Calculated properties

We ran ωB97X-D3(BJ) on gaseous BFCl2⁻ (doublet, anion of: dichlorofluoroborane) and found that its harmonic frequency ω_1 (of 6 modes, lowest first) is 218 cm-1, its harmonic frequency ω_2 (of 6 modes, lowest first) is 302 cm-1, its harmonic frequency ω_3 (of 6 modes, lowest first) is 390 cm-1, its harmonic frequency ω_4 (of 6 modes, lowest first) is 565 cm-1, its harmonic frequency ω_5 (of 6 modes, lowest first) is 661 cm-1 and its harmonic frequency ω_6 (of 6 modes, lowest first) is 1066 cm-1.
When a Ga atom (bonded to 3 O and 1 H; to 4 O without the defect; 1.84 Å from the defect) at an O vacancy holding two H (charge +2; as one H on metal and a hydroxyl; the missing O was bonded to 3 Ga; nearest metals Ga at 1.8 Å, Ga at 1.9 Å, Ga at 2.2 Å, Ga at 3.4 Å and Ga at 3.7 Å) in non-crystalline Ga-Zn oxide of metal composition Ga:Zn = 5:1 is calculated with r2SCAN (remark: such values missed their lab check; a learned potential made the glass), the ⁷¹Ga quadrupole coupling constant (C_Q) is 47.1 MHz and the quadrupole asymmetry parameter η is 0.48.
We ran transition-state theory with Eckart tunneling on ωB97M-V//ωB97X-D3(BJ) on the gas-phase reaction MoOCl4 + Si(OH)(OSiH3)3 → MoO(OSi(OSiH3)3)Cl3 + HCl (second reactant: a molecular model of a lone silanol; surface modeled: silica) (remark: not checked against measurements) and found that its log10(k_∞/k_coll) at 100 °C is -8.0, its log10(k_∞/k_coll) at 200 °C is -7.9, its log10(k_∞/k_coll) at 300 °C is -7.8 and its log10(k_∞/k_coll) at 400 °C is -7.7.
When a freestanding 0.88 nm (111) film of rhodium metal (Rh) (Fm-3m, cubic) (4-atomic-layer-thick film) is calculated with r2SCAN (remark: not checked against measurements), the E − E_bulk per atom at 0 K is 0.438 eV per atom and the excess energy per unit nominal surface area at 0 K is 2.24 J/m^2.
We ran LAK on r2SCAN geometries on an In atom (bonded to 5 O and 1 H; to 5 O without the defect; 2.44 Å from the defect) at interstitial H (charge -1; as H on metal; nearest metals Zn at 1.7 Å, In at 1.8 Å, In at 2.4 Å, In at 3.1 Å and Zn at 3.6 Å) in amorphous In-Ga-Zn-O (In:Ga:Zn = 2:1:2) (remark: such values missed their lab check, which had only other elements; a learned potential made the glass; usually not the lowest form at this charge) and found that its ¹¹⁵In NMR quadrupolar coupling parameter C_Q is -144 MHz.
When a stack of nitrided SiO2 on Si(001) (interface index 2) is calculated with TASK (remark: one small model of the interface; the same calculation in HSE06 missed its lab check), the ΔE_V = E_V(Si) − E_V(a-SiO2) is 3.57 eV and the ΔE_C = E_C(a-SiO2) − E_C(Si) is 3.92 eV.
When an O vacancy in hexagonal lanthana (P-3m1, trigonal) (lowest formation energy configuration for each q) is calculated with r2SCAN (remark: not checked against measurements), the lowest principal elastic dipole moment at charge 0 (positive sign: defect expands the lattice) is 4.4 eV, the intermediate eigenvalue of the elastic dipole tensor in charge state 0 (positive for lattice expansion) is 5.7 eV and the highest principal component of the elastic dipole tensor, P_max (charge state 0, positive for expansion of the host) is 5.7 eV.
We ran optB88-vdW//rev-vdW-DF2 on CCHC(C)O adsorbed on the Mo (321) facet (remark: the same calculation in rev-vdW-DF2 missed its lab check) and found that its ΔE_form with CH4, H2O and H2 gases as the energy reference is 2.92 eV.